Calculated properties

NaAg2AsO4 [I-42m]; r2SCAN; volume 15.0 Å³ per atom
BaScAu [P4/nmm], (101) surface, 12.1 Å film; r²SCAN+SOC (remark: doubtful: it includes the strain energy of another functional's geometry); surface energy 0.83 J/m²